Simulation summary

Calculations on CaMgCdS3 (P-62m) with rev-vdW-DF2 yield a hole mass (harmonic mean over directions) of 0.697 m_e.
Calculations on rhombohedral ordered Sn0.5Ge0.5Se0.5Te0.5 (R3m) with revPBE (remark: doubtful) yield a hole mass (harmonic mean over directions) of 0.206 m_e.